Simulation summary

compound  space group  case  functional  remark  result
SrPtAs  P6_3/mmc  -  GGA-PBEsol  -  E_f -1.00 eV/atom
Te2I  Pbam  -  r2SCAN+D4  -  net spin moment 0.00 Bohr magnetons per atom
AlSiAs  Pnma  -  HSE06+D3  -  calculated electronic band gap 1.36 eV
Rb2NaLu3F12  P21/m  -  r²SCAN  without LO-TO splitting  top zone-centre optical mode 550 cm-1
Rb2SiO3  Cmcm  -  r²SCAN  -  high-frequency dielectric constant ε∞ 2.48; wavenumber of the softest optical phonon 70 cm-1; maximum zone-center phonon frequency with LO-TO splitting 1081 cm-1; width of the negative-permittivity region between 770 and 1250 cm⁻¹ 0 cm-1
CsSn5  P6/mmm  -  r2SCAN+rVV10, for the best-conducting or the mean polarisation  -  lowest plasmon energy for the electric field along the most conductive direction or averaged over directions 10.49 eV
Li2ZnCl4  Pmn2_1  -  r2SCAN+rVV10, for one domain at 0 K  -  magnitude of the longitudinal piezoelectric coefficient d33 along c 14.9 pC/N
CsAsH2  Amm2  gap: HSE06, wavelength: 589, thickness: 500  r2SCAN+rVV10 with independent particles and HSE06's gap, where absorption reaches 1 per μm  by direct transitions alone, 1.10 eV above the indirect gap  optical absorption edge taken at α = 1 μm⁻¹ 3.29 eV
Ba2ZnO2Br2  C2/m  gap: HSE06, wavelength: 589, thickness: 500  r2SCAN+rVV10  -  calculated Kane energy at the minimum direct band gap 2.39 eV
CuNi2FeO4  Cmmm  -  r2SCAN+U  -  net spin moment 0.12 Bohr magnetons per atom
Rb2SrH2F2  I4/mmm  -  r2SCAN+rVV10  -  highest Γ-point phonon frequency without LO–TO splitting 1006 cm-1; strongest IR peak wavenumber 263 cm-1; fraction of the total IR intensity in the strongest line 58 %; integrated intensity of the strongest infrared band 3628 km/mol per formula unit; volume-normalised total infrared band strength 38.57 km/mol per Å³
TlBiS2  R3m  -  r2SCAN+rVV10  -  largest principal effective mass of holes 0.34 mₑ; separation ΔE between the top valence band and the next lower band at the hole band edge 1.65 eV; smallest splitting between the lowest and next conduction bands near the conduction band minimum 1.54 eV; minimum splitting between the top two valence bands near the VBM 1.53 eV; maximum electron or hole effective mass over all directions 0.34 mₑ